DFT results

Mn5Ge in Cmmm, #65 was studied in DFT-PBEsol (remark: doubtful), where its longitudinal sound velocity vl (polycrystalline) equals 6.199 km/s, its polycrystalline transverse sound velocity equals 3.249 km/s and its elastic Debye temperature θD equals 484.7 K. CrMo3Ru2 in R-3m was studied in HSE12s, where its longitudinal sound velocity vl (polycrystalline) equals 6.517 km/s, its polycrystalline transverse sound velocity equals 3.414 km/s and its elastic Debye temperature θD equals 468.9 K. AgCuSb in F-43m, #216 was studied in PET-OMAD-S (machine-learned potential), where its longitudinal sound velocity vl (polycrystalline) equals 3.635 km/s, its polycrystalline transverse sound velocity equals 1.546 km/s and its elastic Debye temperature θD equals 195.4 K. Zr3PbO8 in P-43m, #215 was studied in DFT-PBEsol (remark: doubtful: the cell is unstable against strain in DFT), where its longitudinal sound velocity vl (polycrystalline) equals 6.380 km/s, its polycrystalline transverse sound velocity equals 2.914 km/s and its elastic Debye temperature θD equals 433.1 K. Within DFT-PBEsol, Ti8Ni2AgPd in I4/mmm, #139 is found to have a longitudinal sound velocity vl (polycrystalline) of 5.870 km/s, a polycrystalline transverse sound velocity of 2.996 km/s and an elastic Debye temperature θD of 404.1 K. Ta2Mo3W in Cmmm, #65 was studied in DFT-PBEsol, where its longitudinal sound velocity vl (polycrystalline) equals 5.413 km/s, its polycrystalline transverse sound velocity equals 2.854 km/s and its elastic Debye temperature θD equals 376.7 K. Sn3PbGe8 in Cm, #8 was studied in DFT (r2SCAN), where its longitudinal sound velocity vl (polycrystalline) equals 4.174 km/s, its polycrystalline transverse sound velocity equals 2.447 km/s and its elastic Debye temperature θD equals 268.9 K. Cr2MoIr6Zn3 in Cmmm was studied in DFT-PBEsol, where its longitudinal sound velocity vl (polycrystalline) equals 5.260 km/s, its polycrystalline transverse sound velocity equals 2.870 km/s and its elastic Debye temperature θD equals 400.5 K. Sc6Ir3Ni2Pd in Cmmm, #65 was studied in DFT-PBEsol, where its longitudinal sound velocity vl (polycrystalline) equals 4.929 km/s, its polycrystalline transverse sound velocity equals 2.479 km/s and its elastic Debye temperature θD equals 327.6 K. WMoCo2 in Cmmm, #65 was studied in DFT-PBEsol, where its longitudinal sound velocity vl (polycrystalline) equals 6.035 km/s, its polycrystalline transverse sound velocity equals 3.225 km/s and its elastic Debye temperature θD equals 460.8 K. PdNi2Ga in P4/mmm was studied in DFT-PBEsol, where its longitudinal sound velocity vl (polycrystalline) equals 5.467 km/s, its polycrystalline transverse sound velocity equals 2.753 km/s and its elastic Debye temperature θD equals 399.4 K. Within DFT-PBEsol, MoGaB4 in Immm, #71 is found to have a longitudinal sound velocity vl (polycrystalline) of 7.913 km/s, a polycrystalline transverse sound velocity of 4.448 km/s and an elastic Debye temperature θD of 711.5 K. Within r²SCAN+D3(BJ), Eu2GaAl in R3m, #160 (remark: doubtful: it relaxed to a cell whose proportions differ from the given one's by over 8%) is found to have a longitudinal sound velocity vl (polycrystalline) of 3.135 km/s, a polycrystalline transverse sound velocity of 1.912 km/s and an elastic Debye temperature θD of 204.1 K. HfZrGe2O8 in I-4m2, #119 was studied in DFT-PBEsol, where its longitudinal sound velocity vl (polycrystalline) equals 7.103 km/s, its polycrystalline transverse sound velocity equals 3.676 km/s and its elastic Debye temperature θD equals 540.2 K. Ra2TlTaO6 in Fm-3m was studied in PET-MAD-S 1.6 (machine-learned potential), where its longitudinal sound velocity vl (polycrystalline) equals 4.643 km/s, its polycrystalline transverse sound velocity equals 2.659 km/s and its elastic Debye temperature θD equals 350.7 K. Within DFT-PBEsol, NaLi3H4Se4 in C2, #5 is found to have a longitudinal sound velocity vl (polycrystalline) of 2.969 km/s, a polycrystalline transverse sound velocity of 1.468 km/s and an elastic Debye temperature θD of 184.1 K. Sc6TaNbO2 in Fm-3m, #225 was studied in DFT-PBEsol, where its longitudinal sound velocity vl (polycrystalline) equals 5.771 km/s, its polycrystalline transverse sound velocity equals 3.148 km/s and its elastic Debye temperature θD equals 408.8 K. Within DFT-PBEsol, Ba2AlGa3Te8 in P-42m, #111 is found to have a longitudinal sound velocity vl (polycrystalline) of 2.829 km/s, a polycrystalline transverse sound velocity of 1.606 km/s and an elastic Debye temperature θD of 164.7 K. Within DFT-PBEsol, Nb2Mo3Si in Cmmm, #65 is found to have a longitudinal sound velocity vl (polycrystalline) of 6.113 km/s, a polycrystalline transverse sound velocity of 2.956 km/s and an elastic Debye temperature θD of 396.8 K. Within DFT-PBEsol, Ta10ZrV in C2/m is found to have a longitudinal sound velocity vl (polycrystalline) of 4.191 km/s, a polycrystalline transverse sound velocity of 1.960 km/s and an elastic Debye temperature θD of 252.8 K. MgHfRuCu in F-43m, #216 was studied in PET-MAD-S 1.6 (machine-learned potential), where its longitudinal sound velocity vl (polycrystalline) equals 4.400 km/s, its polycrystalline transverse sound velocity equals 2.132 km/s and its elastic Debye temperature θD equals 285.5 K. Within DFT-PBEsol, Rb2BiIO6 in Fm-3m, #225 is found to have a longitudinal sound velocity vl (polycrystalline) of 5.418 km/s, a polycrystalline transverse sound velocity of 3.070 km/s and an elastic Debye temperature θD of 411.2 K. Within DFT-PBEsol, Rb2BiSbO4 in C2, #5 is found to have a longitudinal sound velocity vl (polycrystalline) of 2.788 km/s, a polycrystalline transverse sound velocity of 1.557 km/s and an elastic Debye temperature θD of 187.7 K. VMo2Mn in F-43m was studied in hybrid DFT (HSE06), where its longitudinal sound velocity vl (polycrystalline) equals 7.040 km/s, its polycrystalline transverse sound velocity equals 3.926 km/s and its elastic Debye temperature θD equals 545.8 K.